DFT results

With GGA-PBEsol, we obtain for a (001) film of Fe3Co4 (around 10 Å thick, {100} surface in the parent cubic setting, substitutional Pd on the outermost Co sites) a magnetization M of 1.79 μ_B/atom.